Calculations on intermetallic LaLu$_{2}$Ag in P4mm with r²SCAN+SOC yield a density of states within about 0.4 eV of the Fermi level of 1.268 states/eV per atom.
With r²SCAN+SOC, we obtain for Mo$_{2}$WH$_{3}$ (molybdenum tungsten hydride) in Cmcm a density of states within about 0.4 eV of the Fermi level of 0.409 states/eV per atom and an energy of mixing from WH and MoH in the P63/mmc structure of 1.148 meV/atom.
With rVV10, we obtain for WNbTe4 in Amm2 a density of states within about 0.4 eV of the Fermi level of 0.521 states/eV per atom.
With optB88-vdW, we obtain for Sc2Co in I4/mcm a density of states within about 0.4 eV of the Fermi level of 1.193 states/eV per atom.
With BEEF-vdW, we obtain for ordered Sr$_{0.5}$Ca$_{1.5}$N$_{2}$H in P1 a density of states within about 0.4 eV of the Fermi level of 0.393 states/eV per atom and an energy of mixing from Sr2N2H and Ca2N2H in the C2/c structure of 5.252 meV/atom.
With r2SCAN, we obtain for ordered Cs$_{2}$MgPbAs$_{1.5}$P$_{0.5}$ in Fmm2 (keeping the Cs$_{4}$Mg$_{2}$Cd$_{2}$As$_{3}$P lattice) a density of states within about 0.4 eV of the Fermi level of 0.178 states/eV per atom.
With AM05, we obtain for intermetallic Ag$_{2}$Sn in Cmcm a density of states within about 0.4 eV of the Fermi level of 0.297 states/eV per atom.
With PBEsol, we obtain for TaTe (tantalum telluride) in P$\bar{6}$m2 a density of states within about 0.4 eV of the Fermi level of 0.717 states/eV per atom and a highest zone-centre vibration of the computed cell of 206.4 cm⁻¹.